First-principles data

low-cristobalite SiO₂(101) with 4.9 F per nm², ligand transfer F* + SiBr(CH3)3 → Br* + SiF(CH3)3, which hands Br to a top Si atom (originally bonded to 3 O and 1 F), surface area of 1.63 nm² per cell by rev-vdW-DF2//r2SCAN+rVV10 (remark: r2SCAN+rVV10 missed its lab check on barriers) => activation energy from the adsorbed state 1.84 eV, transition-state energy relative to the separated reactants 1.47 eV, reverse barrier from the adsorbed products 1.58 eV, overall barrier including desorption (largest rise from any state to a later one) 1.84 eV